At the DFT (r2SCAN) level, ordered Mg0.5Hg0.25Zn0.25Se (I-42m, #121) shows a κL along a at room temperature (BTE, r2SCAN) of 2.64 W/m·K, a lattice thermal cond. κ_latt ∥ b (T = 300 K, r2SCAN, Boltzmann eq.) of 2.64 W/m·K, a κL along c at room temperature (r2SCAN-BTE) of 2.20 W/m·K, a phonon mean-free-path at a normalised accumulated thermal conductivity of 0.5 at room temperature (Peierls–Boltzmann equation, r²SCAN) of 50.2 nm, a direction-averaged phonon thermal conductivity of the isotopically pure crystal at room temperature from the Boltzmann transport equation with r2SCAN of 2.55 W/m·K and a four-phonon scattering rate of heat-carrying phonons normalized to their total rate at room temperature (Boltzmann equation, r2SCAN functional) of 25.0 %.
According to DFT (r2SCAN), breyite (calcium metasilicate) (P-1, #2) has a κL along a at room temperature (BTE, r2SCAN) of 2.80 W/m·K, a lattice thermal cond. κ_latt ∥ b (T = 300 K, r2SCAN, Boltzmann eq.) of 2.82 W/m·K, a κL along c at room temperature (r2SCAN-BTE) of 2.81 W/m·K, a phonon mean-free-path at a normalised accumulated thermal conductivity of 0.5 at room temperature (Peierls–Boltzmann equation, r²SCAN) of 18.8 nm, a direction-averaged phonon thermal conductivity of the isotopically pure crystal at room temperature from the Boltzmann transport equation with r2SCAN of 2.97 W/m·K and a four-phonon scattering rate of heat-carrying phonons normalized to their total rate at room temperature (Boltzmann equation, r2SCAN functional) of 6.9 %. As measured, it has a thermal conductivity of 2.5 W/(m K) (wollastonite) and a thermal conductivity of 4.03 W/(m K) (wollastonite, polycrystal, 298 K, mineral aggregate, average over orientations).
At the DFT (r2SCAN) level, MgGa2SiN4 (I-42m, #121) shows a κL along a at room temperature (BTE, r2SCAN) of 88.99 W/m·K, a lattice thermal cond. κ_latt ∥ b (T = 300 K, r2SCAN, Boltzmann eq.) of 88.99 W/m·K, a κL along c at room temperature (r2SCAN-BTE) of 80.96 W/m·K, a phonon mean-free-path at a normalised accumulated thermal conductivity of 0.5 at room temperature (Peierls–Boltzmann equation, r²SCAN) of 296.4 nm, a direction-averaged phonon thermal conductivity of the isotopically pure crystal at room temperature from the Boltzmann transport equation with r2SCAN of 92.23 W/m·K and a four-phonon scattering rate of heat-carrying phonons normalized to their total rate at room temperature (Boltzmann equation, r2SCAN functional) of 2.0 %.
According to r2SCAN+rVV10, K2ZnSnTe4 (I-42m, #121) has a κL along a at room temperature (BTE, r2SCAN) of 1.02 W/m·K, a lattice thermal cond. κ_latt ∥ b (T = 300 K, r2SCAN, Boltzmann eq.) of 1.02 W/m·K, a κL along c at room temperature (r2SCAN-BTE) of 2.57 W/m·K, a phonon mean-free-path at a normalised accumulated thermal conductivity of 0.5 at room temperature (Peierls–Boltzmann equation, r²SCAN) of 21.8 nm, a direction-averaged phonon thermal conductivity of the isotopically pure crystal at room temperature from the Boltzmann transport equation with r2SCAN of 1.56 W/m·K and a four-phonon scattering rate of heat-carrying phonons normalized to their total rate at room temperature (Boltzmann equation, r2SCAN functional) of 11.2 %.